Hf₂MoFe₃ (No. 166), neutral Hf antisite on the Fe site, 24 atoms per supercell; PBEsol+DMFT (remark: not the ground state); largest persistent d-electron local moment in the paramagnet 0.747 μ_B; largest instantaneous d-shell magnetic moment 1.957 μ_B
CoC₄N₂H₈O₄ (No. 12), two-dimensional crystal, 1-layer slab; PBEsol+DMFT; largest persistent d-electron local moment in the paramagnet 2.867 μ_B; largest instantaneous d-shell magnetic moment 2.893 μ_B
SrNi₄O₈ (No. 166); PBEsol+DMFT; largest persistent d-electron local moment in the paramagnet 1.678 μ_B; largest instantaneous d-shell magnetic moment 1.773 μ_B
Heusler HfCo2Sn (Fm-3m), Ni substituting for Co, 1 in 16; PBEsol+DMFT; largest persistent d-electron local moment in the paramagnet 0.541 μ_B; largest instantaneous d-shell magnetic moment 1.439 μ_B
Ru₅Co (No. 164), substitutional Cu on the Co site, 25% Cu-doped; PBEsol+DMFT; largest persistent d-electron local moment in the paramagnet 0.628 μ_B; largest instantaneous d-shell magnetic moment 1.641 μ_B
Zr₂Ti₄NbN₇ (No. 71), substitutional Mn on the Ti site (site 1 of 2), 25% Mn-doped; PBEsol+DMFT; largest persistent d-electron local moment in the paramagnet 4.514 μ_B; largest instantaneous d-shell magnetic moment 4.573 μ_B
CuGaCr₄S₈ (No. 216), neutral Cu antisite on the Cr site, 28 atoms per supercell; PBEsol+DMFT (remark: not the ground state); largest persistent d-electron local moment in the paramagnet 3.073 μ_B; largest instantaneous d-shell magnetic moment 3.294 μ_B
CrAuSe₄ (No. 10), neutral Se-site vacancy (next to 2 Cr and 1 Se), 24 atoms per supercell; PBEsol+DMFT; largest persistent d-electron local moment in the paramagnet 3.306 μ_B; largest instantaneous d-shell magnetic moment 3.526 μ_B
Sc₂FePt (No. 225); PBEsol+DMFT; largest persistent d-electron local moment in the paramagnet 0.455 μ_B; largest instantaneous d-shell magnetic moment 1.744 μ_B
VH₄O₂Cl₂ (No. 12); PBEsol+DMFT (remark: not the ground state); largest persistent d-electron local moment in the paramagnet 2.958 μ_B; largest instantaneous d-shell magnetic moment 3.032 μ_B
L12 TiIr3 (Pm-3m), (111) surface, 6.6 Å film; PBEsol+DMFT; largest persistent d-electron local moment in the paramagnet 0.143 μ_B; largest instantaneous d-shell magnetic moment 1.569 μ_B; quasiparticle mass enhancement 1/Z 1.042
FeIn₂S₄ (101) (No. 121), film thickness 14.8 Å; PBEsol+DMFT; largest persistent d-electron local moment in the paramagnet 3.321 μ_B; largest instantaneous d-shell magnetic moment 3.400 μ_B
LiGaMn₂O₆ (No. 146), substitutional N on the O site (site 1 of 2), 16.7% N-doped; PBEsol+DMFT; largest persistent d-electron local moment in the paramagnet 2.870 μ_B; largest instantaneous d-shell magnetic moment 3.106 μ_B
Fe₇Ir (No. 139); PBEsol+DMFT; largest persistent d-electron local moment in the paramagnet 2.026 μ_B; largest instantaneous d-shell magnetic moment 2.463 μ_B
LaIrNi₂ (No. 160); PBEsol+DMFT; largest persistent d-electron local moment in the paramagnet 0.111 μ_B; largest instantaneous d-shell magnetic moment 1.048 μ_B
MnFe₂Al (No. 139), substitutional Ru on the Fe site, substituted fraction x = 1/16; PBEsol+DMFT; largest persistent d-electron local moment in the paramagnet 2.374 μ_B; largest instantaneous d-shell magnetic moment 2.822 μ_B
VOF (Pnma); PBEsol+DMFT; largest persistent d-electron local moment in the paramagnet 1.969 μ_B; largest instantaneous d-shell magnetic moment 2.136 μ_B
CoPt₇Ge₄ (No. 6); PBEsol+DMFT; largest persistent d-electron local moment in the paramagnet 0.319 μ_B; largest instantaneous d-shell magnetic moment 1.444 μ_B; quasiparticle mass enhancement 1/Z 1.254
MnCo2Ge (Fm-3m), As substituting for Co, 6.25% As; PBEsol+DMFT; largest persistent d-electron local moment in the paramagnet 3.410 μ_B; largest instantaneous d-shell magnetic moment 3.589 μ_B
NiSiO₃ (001) (No. 15), film thickness 4.9 Å; PBEsol+DMFT; largest persistent d-electron local moment in the paramagnet 1.907 μ_B; largest instantaneous d-shell magnetic moment 1.932 μ_B
VCo₃ (No. 221); PBEsol+DMFT; largest persistent d-electron local moment in the paramagnet 0.208 μ_B; largest instantaneous d-shell magnetic moment 1.844 μ_B
Co4Ni (C2/m), (100) surface, 3.5 Å film; PBEsol+DMFT; largest persistent d-electron local moment in the paramagnet 1.417 μ_B; largest instantaneous d-shell magnetic moment 1.806 μ_B; quasiparticle mass enhancement 1/Z 3.600
akimotoite (MgSiO₃), substitutional Pd on the Mg site, substituted fraction x = 1/8; PBEsol+DMFT; largest persistent d-electron local moment in the paramagnet 1.653 μ_B; largest instantaneous d-shell magnetic moment 1.735 μ_B
γ-Ni₂SiO₄; PBEsol+DMFT; largest persistent d-electron local moment in the paramagnet 1.877 μ_B; largest instantaneous d-shell magnetic moment 1.909 μ_B